{"formula": "Zn5Sn2Se2Te5", "sg": "R3m, #160", "xc": "PET-OMat-S (machine-learned potential)", "remark": "without LO-TO splitting", "highest zone-center phonon [cm-1]": 179}
{"formula": "C2H6Br5SeTa", "sg": "Cmc2_1, #36", "case": "at 1 GPa", "xc": "rVV10", "remark": "without LO-TO splitting", "highest zone-center phonon [cm-1]": 3098}
{"formula": "AlTaZr", "sg": "P6_3/mmc, #194", "xc": "EAM (force field)", "remark": "without LO-TO splitting", "highest zone-center phonon [cm-1]": 270}
{"formula": "Al2NiIr2MnHf2", "sg": "P-4m2, #115", "xc": "GGA-PBEsol", "remark": "without LO-TO splitting", "highest zone-center phonon [cm-1]": 321}